Simulation summary

formula & space group & case & method & result \\
\hline
MgGePAs & R3m & (11-20)-oriented surface, thickness t = 4.0 Å & PBEsol & mean distance to the nearest neighbour 2.348 Å; distance between the film's outermost nuclei 3.072 Å; shortest distance between two atoms 2.250 Å \\
BaNi$_{2}$As$_{2}$ & C2/m & (001)-oriented surface, thickness t = 4.0 Å & PBE & mean distance to the nearest neighbour 2.462 Å; distance between the film's outermost nuclei 2.824 Å; shortest distance between two atoms 2.290 Å \\
copper & - & (110)-oriented film, roughly 9 Å in thickness, outermost Cu sites occupied by Au & PBEsol & mean distance to the nearest neighbour 2.509 Å; height between the outermost atoms 7.970 Å; distance from a replaced site to the nearest atom of the rest of the film 2.633 Å \\
CoNiCu & P3m1 & (11-20)-oriented surface, thickness t = 3.7 Å & PBEsol & mean distance to the nearest neighbour 2.332 Å; distance between the film's outermost nuclei 2.438 Å; shortest distance between two atoms 2.169 Å \\
PtSTe & P3m1 & (11-20)-oriented surface, thickness t = 7.7 Å & PBE & mean distance to the nearest neighbour 2.445 Å; distance between the film's outermost nuclei 6.230 Å; shortest distance between two atoms 2.295 Å \\
WMo4 & I4/m & (110) surface, 9.9 Å film & LDA & mean distance to the nearest neighbour 2.605 Å; distance between the film's outermost nuclei 8.451 Å; shortest distance between two atoms 2.543 Å \\
VNiP & F-43m & (110) surface, 3.8 Å film & PBEsol & mean distance to the nearest neighbour 2.277 Å; distance between the film's outermost nuclei 1.941 Å; shortest distance between two atoms 2.275 Å \\
Sb$_{2}$SeTe$_{2}$ & Pm & ultrathin sheet, 3 layers thick & PBE+D3(BJ) & mean distance to the nearest neighbour 2.941 Å; height between the outermost atoms 26.92 Å; mean spacing of the layers 9.821 Å \\
GeSiO4 & P21 & (001) surface, 7.0 Å film & PBEsol & mean distance to the nearest neighbour 1.627 Å; distance between the film's outermost nuclei 6.554 Å; shortest distance between two atoms 1.621 Å \\
FeAlF$_{5}$ & Immm & (100)-oriented surface, thickness t = 7.2 Å & PBEsol & mean distance to the nearest neighbour 1.804 Å; distance between the film's outermost nuclei 5.732 Å; shortest distance between two atoms 1.710 Å \\
ordered Ge$_{1.5}$Si$_{1.5}$C & P3m1 & (11-20)-oriented surface, thickness t = 6.7 Å & PBEsol & mean distance to the nearest neighbour 2.038 Å; distance between the film's outermost nuclei 6.497 Å; shortest distance between two atoms 1.819 Å \\
ordered Hf$_{0.5}$Ti$_{0.5}$O$_{2}$ & C2/m & (100)-oriented surface, thickness t = 12.2 Å & PBE & mean distance to the nearest neighbour 1.913 Å; distance between the film's outermost nuclei 12.12 Å; shortest distance between two atoms 1.816 Å \\